DFT results

Q: What does r2SCAN meta-GGA give for LuYCu4 in Imm2, no. 44?
A: The mass per unit volume is 8.39 g cm⁻³, the energy above the convex hull of competing phases is 3 meV atom⁻¹, the cohesive energy of the solid is 4.26 eV per atom and the density of states at the Fermi level is 0.58 per eV per atom.